Simulation summary

Tl$_{5}$BiF$_{8}$ [R-3m] by r2SCAN → hole effective mass in the ab plane 1.4 m0, c-axis hole effective mass 7.3 m0
Hf$_{4}$GaPN$_{2}$ [P-6m2] by r2SCAN → electronic DOS at the Fermi energy 0.30 per eV per atom